Simulation summary

[r²SCAN-D4//ωB97X-D3(BJ)] gaseous OsBr3⁻, quintet, anion of: osmium tribromide: triplet energy relative to the quintet (without ZPE) = 0.56 eV